Simulation summary

Q: What does ωB97M-V/SMD//B3LYP-D4 with no outer waters give for aqueous [Ga(H2NSO3)(H2O)5]²⁺ (octahedral, singlet, ligand bound by 1 sulfuryl O; ligand, in any protonation state: sulfamate)?
A: The Wiberg bond order from Ga to the ligand's sulfuryl O is 0.46, the minimum gallium–water Wiberg bond index is 0.40 and the largest Wiberg index between gallium and any aqua ligand is 0.41.